We ran r²SCAN+rVV10 on Na<sub>2</sub>ZrSb<sub>2</sub>Se<sub>6</sub> [C2/m, No. 12] and found that its magnitude of the Zr quadrupole coupling constant is 13.7 MHz, its highest nuclear quadrupole resonance frequency of zirconium is 4.09 MHz, its EFG V<sub>zz</sub> (Sb) is 3.21 ×10²¹ V/m², its asymmetry parameter η of the Sb EFG tensor is 0.40, its magnitude of the Sb quadrupole coupling constant is 42.1 MHz and its highest nuclear quadrupole resonance frequency of antimony is 12.3 MHz.
We ran DFT (r2SCAN) on RhIr<sub>7</sub> [Fm-3m, No. 225] and found that its DOS at the Fermi level is 0.92 per eV per atom.